DFT results

crystal & symmetry & system & functional & remark & result \\
\hline
Ni₇Pt₅Fe₄ & Cmm2 & - & DFT-PBE & - & DOS near EF (about ±0.4 eV) 0.933 states/eV per atom; spin polarization P close to the Fermi level -48.68 %; largest local spin magnetic moment μ_spin 3.045 Bohr magnetons \\
NiFeB₂ & Pmn2₁ & (100)-oriented surface, slab thickness = 7.7 Å & DFT-PBE & doubtful & electron work function 5.08 eV \\